Computed values

- Nb4H3Se2S6 (P63/mmc): DFT-LDA shear modulus G 37 GPa, elastic modulus 92 GPa
- CsAsOF4 (P21/c, no. 14): r2SCAN+rVV10 theoretical band gap 5.05 eV
- HoAgTe2 (P-421m): HSEsol ΔEf -1.10 eV atom⁻¹
- Ca2InN (Cmcm, no. 63): r2SCAN meta-GGA ρ_calc 3.95 g/cm3, energy above the convex hull of competing phases -14 meV/atom, cohesive energy 3.68 eV atom⁻¹, density of states at the Fermi level 0.28 per eV per atom [experimental value: Ca2InN (orthorhombic): density 3.915 g/cm³ (single crystal, 160 K, X-ray density from lattice parameters)]
- Pd4Cu3Al2 (I4/mmm, no. 139), (107) surface: r2SCAN meta-GGA electron work function 4.76 eV
- Zr3O2 (R-3c): r2SCAN meta-GGA shear modulus G 109 GPa, elastic modulus 274 GPa
- CaPr2Si2 (P4/mbm): r2SCAN meta-GGA ΔEf -0.73 eV atom⁻¹
- ScAlCO (R-3m, no. 166), temperature: 900, bands: hse06, carriers: electrons, doping: 19: phonons at Γ and the response to a field (r2SCAN) low-frequency dielectric constant used as input to AMSET 21.8, effective energy of the polar optical phonons 75 meV